First-principles data

Q: What does HSE06 give for GaAl2As2Sb (space group P3m1)?
A: The calculated direct band gap is 0.651 eV, the directional harmonic mean hole mass ⟨1/mh*⟩⁻¹ is 0.207 m₀, the G_VRH is 39.85 GPa, the Young's modulus (Voigt–Reuss–Hill average) is 99.45 GPa, the single-crystal elastic constant C11 is 123.9 GPa and the single-crystal elastic constant C12 is 38.05 GPa.

Q: What does LDA give for HfMoS3Te (space group P3m1, No. 156) (pressurized to 1 GPa)?
A: The volume is 19.4 Å^3/atom.

Task: estimate the r2SCAN result for Sc3O (space group P63/mcm, No. 193) (remark: doubtful: the average over energy may be far from the value at the Fermi level itself, and can even change the other way).
Answer: density of electronic states g(E) within roughly 0.2 eV on either side of the Fermi level 0.912 states/eV per atom

Q: What does HSE06 give for ZnGaAsO (space group Pca21, No. 29)?
A: The calculated Eg is 1.09 eV.